Computed values

B3 V1 in R-3m, (11-20) slab, film thickness 7.3 Å
functional: HSEsol
theoretical E_g: 0.00 eV

HgS in Pmn21, (100) surface, 15.3 Å film
functional: HSE06
theoretical E_g: 1.60 eV
lab value: bulk HgS (phase not stated): band gap = 2.0 eV (pigment vermilion)

Hf1 Mo4 O16 Zr1 in C2
functional: evGW@r2SCAN
theoretical E_g: 5.32 eV

Hg2SiS4 in I-42m, (101) surface, 15.1 Å film
functional: r2SCAN
theoretical E_g: 1.80 eV

Ba2 Ga2 Pd1 in C2/m, (001) slab, film thickness 10.6 Å
functional: HSE06
theoretical E_g: 0.00 eV

Co1 Ru1 Y2 in Fm-3m, (110) slab, film thickness 11.8 Å
functional: HSE06
theoretical E_g: 0.00 eV

TaMn, (110) film, about 13 Å thick, with Ru for the outermost Mn
functional: WC
theoretical E_g: 0.00 eV

Nb5 Ta1 Ti1 V5 in P2/m
functional: LDA
theoretical E_g: 0.00 eV

Mg1 Sc1 Zr1 in I4mm
functional: HSE06
theoretical E_g: 0.00 eV

Au1 Ba2 Cu1 O4 in P4/mmm
functional: LDA
theoretical E_g: 0.00 eV

Ba2 N2 Ni1 in I4/mmm, (001) slab, film thickness 18.9 Å
functional: r2SCAN+rVV10
theoretical E_g: 0.63 eV

La2 Lu1 O6 Sc1 in P-6m2, (11-20) slab, film thickness 3.8 Å
functional: HSE06
theoretical E_g: 4.38 eV

H1 In1 O3 S1 in P-1
functional: HSE06
theoretical E_g: 3.16 eV

Pb1 S2 Sn1 in P21/c, 2D sheet, 1 monolayer
functional: HSE06
theoretical E_g: 2.30 eV
lab value: bulk Pb1 S2 Sn1 (Pnma): optical gap = 1.05 eV

La3In2 in Immm, (010) surface, 3.7 Å film
functional: PBEsol
theoretical E_g: 0.00 eV

Al1 In4 P2 Sb3 in C2, (100) slab, film thickness 4.9 Å
functional: HSE12s+SOC
remark: doubtful: the gap is so narrow that the bands may be crossed or inverted
theoretical E_g: 0.13 eV

Ag1 La3 O6 in P2/m, (110) slab, film thickness 12.7 Å
functional: HSEsol
theoretical E_g: 2.43 eV

Sr3Ga2As4 in C2/c
functional: HSE06
theoretical E_g: 1.36 eV

Cs2PbZn2S4 in C2/m
functional: HSE06
theoretical E_g: 2.35 eV

Bi1 Ca1 Rh1 in Pnma, (100) slab, film thickness 3.6 Å
functional: r2SCAN
theoretical E_g: 0.20 eV

Be1 Bi1 P1 Sn1 in Cc
functional: TPSS
theoretical E_g: 0.00 eV

Ba1 Pt2 Y1 in P4/mmm, (110) slab, film thickness 7.5 Å
functional: r2SCAN
theoretical E_g: 0.00 eV

Sb1 Sc1 Se1 Te2 in C2/m, 2D sheet, 1 monolayer
functional: HISS+SOC
theoretical E_g: 1.77 eV

Hg4 Mg1 Se1 Te4 in Imm2, (100) slab, film thickness 6.8 Å
functional: HSE06
theoretical E_g: 1.44 eV